monoclinic magnesium hydrogen selenite (P2$_1$/c)
functional: r²SCAN shifted to the HSE06 gap
photon energy hν at the 1 per micron onset of direct absorption: 6.14 eV
calculated optical absorption onset relative to E$_g$: 0.20 eV
photon energy hν at the 10 per micron onset of direct absorption: 6.32 eV
direct-transition absorption coefficient α(589 nm): 0.00 per μm
ideal solar conversion efficiency of a 0.5 micron thick PV cell without phonon-assisted absorption: 0.0 %

monoclinic CaFeSbO$_5$ (C2/c)
functional: r²SCAN+U shifted to the HSE06 gap
photon energy hν at the 1 per micron onset of direct absorption: 4.28 eV
calculated optical absorption onset relative to E$_g$: 0.26 eV
photon energy hν at the 10 per micron onset of direct absorption: 4.72 eV
direct-transition absorption coefficient α(589 nm): 0.00 per μm
ideal solar conversion efficiency of a 0.5 micron thick PV cell without phonon-assisted absorption: 0.0 %

Cs2LiGaF6 (P-3m1)
functional: r²SCAN shifted to the HSE06 gap
photon energy hν at the 1 per micron onset of direct absorption: 9.03 eV
calculated optical absorption onset relative to E$_g$: 0.22 eV
photon energy hν at the 10 per micron onset of direct absorption: 9.58 eV
direct-transition absorption coefficient α(589 nm): 0.00 per μm
ideal solar conversion efficiency of a 0.5 micron thick PV cell without phonon-assisted absorption: 0.0 %

LiSrLaS3 (Pnma)
functional: r²SCAN shifted to the HSE06 gap
photon energy hν at the 1 per micron onset of direct absorption: 3.25 eV
calculated optical absorption onset relative to E$_g$: 0.43 eV
photon energy hν at the 10 per micron onset of direct absorption: 3.73 eV
direct-transition absorption coefficient α(589 nm): 0.00 per μm
ideal solar conversion efficiency of a 0.5 micron thick PV cell without phonon-assisted absorption: 2.7 %